DFT results

[r2SCAN with HSE06 band edges] CaSc2O4 (space group Fd-3m), point defect Ca_i, defect formation energy minimized over growth conditions (remark: further charges may be stable): formation energy with Fermi level in mid gap = -1.22 eV